| Compound | Space group | Method | E_f [eV atom⁻¹] |
|---|---|---|---|
| monoclinic Hg3Cs2Ge2Te8 | C2, No. 5 | r2SCAN+rVV10 | -0.39 |
| MnFePt2 | I4/mmm | DFT-r2SCAN | -0.53 |
| trigonal VPt3O8 | P-3m1, No. 164 | DFT-r2SCAN | -0.99 |
| monoclinic Cr5S3Cl4 | Cm, No. 8 | r2SCAN+rVV10 | -1.14 |